Computed values

4H-silicon carbide (P63mc), Mo_C, 4H polytype, hexagonal (h) C site, charge +2, Mo relaxed off the site, like an interstitial beside a vacancy
functional: r2SCAN + T-matrix
remark: not checked against measurements; the defect's scattering is probably a little low; a charged defect's resonance can depend on the cell's size
lowest-lying phonon scattering resonance frequency, phase-shift derived, sharp or broad: 3.3 THz

indium gallium zinc oxide (R3m), K_In, ordered model, charge -2
functional: HSE06 (partly with r2SCAN force constants) + T-matrix
remark: not checked against measurements; the defect's scattering is probably a little low; a charged defect's resonance can depend on the cell's size; the real, disordered material conducts heat much less well
lowest-lying phonon scattering resonance frequency, phase-shift derived, sharp or broad: 2.5 THz